Computed values

Q: What does LAK on r²SCAN geometries give for an O atom (neighbours Ga at 1.82 Å (which has 3 O), Ga at 1.83 Å (4 O), In at 2.17 Å (6 O); 2.75 Å from the defect) at an O vacancy (charge +1; the missing O was bonded to 1 Ga and 3 Zn; nearest metals Ga at 1.6 Å, Zn at 2.0 Å, Zn at 2.7 Å, Zn at 2.8 Å and Ga at 3.6 Å) in InGaZnO₄ with an amorphous structure (remark: a learned potential made the glass; this form is never the stable one in HSE06)?
A: The s-orbital spin population in the atom's PAW sphere is 0.004 electrons and the p component of the local spin magnetization in the PAW sphere is 0.060 electrons.